Calculations on W-on-Hf substitution near the interface between an amorphous HfO2 overlayer and a WS2 monolayer (distance to interface 1 = 5.7 Å, in a-HfO2, O coordination number 6) with HSE06+D3(BJ) (remark: one site in one model; this method missed its lab check) yield an isotropic W-183 hyperfine coupling of the atom with the most spin (charge state 0) of -92.8 MHz. With HSE06 hybrid DFT, we obtain for (W_Ga + H) near the a-SiO2/a-InGaZnO4 interface (model 2) (at a depth of 1.8 Å in amorphous InGaZnO4 from interface 1) (remark: one site in one model; the passivant doesn't stay bonded at the defect; this method missed its lab check) an isotropic W-183 hyperfine coupling of the atom with the most spin (charge state +1) of -89.0 MHz. With HSE06 hybrid DFT, we obtain for W on Si's site near the interface of SiO2 on Si(001) (model 3) (distance to interface 2 = 1.4 Å, in a-SiO2, O coordination number 4) (remark: one site in one model; this method missed its lab check) an isotropic W-183 hyperfine coupling of the atom with the most spin (charge state -1) of 212.5 MHz.